Computed values

- orthorhombic LaCu5 (Cmcm, No. 63): DFT-r2SCAN energy relative to competing phases 37 meV atom⁻¹, density of states at the Fermi energy 0.48 per eV per atom
- trigonal mercury(II) chloride (P-3m1, No. 164): HSE06+D3 net magnetic moment μ 0.0 μ_B/atom
- monoclinic Mg2Pt2BiSb (P21/m, No. 11): DFT-r2SCAN D_calc 10.06 g/cm³, energy relative to competing phases 210 meV atom⁻¹, energy of cohesion 3.76 eV atom⁻¹, density of states at the Fermi energy 0.34 per eV per atom
- hexagonal RuOs3B4 (P-6m2, No. 187): DFT-r2SCAN atomic volume 10 Å3/atom
- (CH3)2AsH at a Si–Ge heterodimer on −3%-strained Si(100): PySCF (PBE-D3) binding energy for molecular adsorption 1.36 eV, energy barrier for H migration 0.533 eV, binding energy of the dissociatively adsorbed molecule 2.36 eV, energy of the intact adsorbate relative to the dissociated state 1.00 eV
- fourfold vacancy beside La in ZrO2 at Δμ(O) = −4.15 eV: VASP (PBEsol, Makov-Payne) thermodynamic trap depth for the first electron 1.14 eV, relaxation energy for the first trapped electron 0.883 eV
- monoclinic Ce2H(NH2)N2 (Pm, No. 6): Slack's formula on r2SCAN+rVV10's elastic constants lattice thermal conductivity at 300 K from the Slack model 5.4 W/(m K)
- orthorhombic YZrSi2 (Pmmn, No. 59): DFT-r2SCAN net magnetic moment μ 0.0 μ_B/atom
- cubic antiperovskite Ba3SnO: r2SCAN+rVV10 net magnetic moment μ 0.0 μ_B/atom
- CsCl-type RuSi (Pm-3m), compare: structure: LDA against the same structure LDA energy above the lower-energy polymorph in the trial report -10 meV atom⁻¹
- monoclinic Ra2Pd2AgTl (Cm, No. 8), (10-1) face: PET-MAD transition-state energy for N2 dissociation (MLIP energies and geometries) 2.76 eV, machine-learned force field (MLFF) energy of side-by-side N2 dissociation products at MLFF-optimized geometries 2.26 eV
- orthorhombic BaBiO2I (Cmcm, No. 63): DFT-r2SCAN me* 0.61 m_0